DFT results

LDA run on zinc blende GeSi(110) surface, 7.9-Å-thick slab passivated with hydrogen finished: E_surf with the bulk solid and H2 molecules as reference states = 0.182 J m⁻²
PBEsol run on silicon-I(111) surface, 9.4-Å-thick slab passivated with hydrogen finished: E_surf with the bulk solid and H2 molecules as reference states = 0.145 J m⁻²